Calculated properties

compound, case, functional, remark, total spin magnetization in charge state -1 [μ_B], "distance from the O atom to its nearest bonded neighbor, In, in the -1 charge state [Å]", "intrinsic atomic orbital charge, O atom, q = -1 [e]", "largest atomic Hirshfeld spin population, on O, charge state -1 [μ_B]"
oxygen interstitial near the heterointerface of an amorphous HfO2 film on amorphous In3GaZn2O8, "located 4.3 Å from interface 2 within a-In3GaZn2O8, at q = +2 bonded to 1 In + 2 O, at q = -2 bonded to 3 In + 1 Zn", HSE, one site in one model, 1, 2.087, -0.88, 0.70